DFT results

adsorbed cyclo-CH₂CH₂CH₂CH₂CH₂CH on the (101̄5) surface of ruthenium; rev-vdW-DF2; d(C_ads–Ru_surf), shortest 2.14 Å; d(H_ads–Ru_surf), shortest 1.86 Å; maximum C-H bond length within the adsorbate 1.21 Å; longest C–C bond in the adsorbed species 1.54 Å